Calculated properties

FeNiSe [P-3m1], on the lattice of FeNiTe by PBEsol+DMFT -> max. long-lived d moment (PM state) 2.461 μB, largest unscreened (instantaneous) d-shell local moment 2.696 μB
Ag7Ni3 [C2/m] by PBEsol+DMFT -> max. long-lived d moment (PM state) 0.414 μB, largest unscreened (instantaneous) d-shell local moment 1.015 μB, quasiparticle mass renormalization 2.400
LaRu$_{12}$ [I4/mmm, tetragonal] by PBEsol+DMFT -> max. long-lived d moment (PM state) 0.222 μB, largest unscreened (instantaneous) d-shell local moment 1.618 μB, quasiparticle mass renormalization 1.273
Zr3Cr2C2N3 [R3m] by PBEsol+DMFT -> max. long-lived d moment (PM state) 2.511 μB, largest unscreened (instantaneous) d-shell local moment 2.834 μB
Mn5Co6Si [Immm] by PBEsol+DMFT -> max. long-lived d moment (PM state) 3.325 μB, largest unscreened (instantaneous) d-shell local moment 3.533 μB
LaMn2GeSi [I4mm], +1.5% biaxial strain in the (001) plane, other dimensions held by PBEsol+DMFT -> max. long-lived d moment (PM state) 2.266 μB, largest unscreened (instantaneous) d-shell local moment 2.833 μB
WTi$_{2}$IrO$_{8}$ [Cmm2, orthorhombic], at 20 GPa by PBEsol+DMFT -> max. long-lived d moment (PM state) 0.057 μB, largest unscreened (instantaneous) d-shell local moment 1.200 μB, quasiparticle mass renormalization 1.020
ZrPdSi [P63mc] by PBEsol+DMFT -> max. long-lived d moment (PM state) 0.015 μB, largest unscreened (instantaneous) d-shell local moment 0.814 μB, quasiparticle mass renormalization 1.009
1T-niobium(IV) selenide [P-3m1, trigonal] by PBEsol+DMFT -> max. long-lived d moment (PM state) 0.140 μB, largest unscreened (instantaneous) d-shell local moment 1.707 μB, quasiparticle mass renormalization 1.117
Mn$_{4}$Co$_{2}$SiGe [P-4m2, tetragonal] by PBEsol+DMFT -> max. long-lived d moment (PM state) 2.828 μB, largest unscreened (instantaneous) d-shell local moment 3.139 μB
Mo$_{4}$NiGaS$_{8}$ [F-43m, cubic], on the lattice of Cr4NiGaS8 by PBEsol+DMFT -> max. long-lived d moment (PM state) 0.174 μB, largest unscreened (instantaneous) d-shell local moment 1.698 μB, quasiparticle mass renormalization 1.107
MnCu3Zn4 [P4/mmm] by PBEsol+DMFT -> max. long-lived d moment (PM state) 2.617 μB, largest unscreened (instantaneous) d-shell local moment 2.977 μB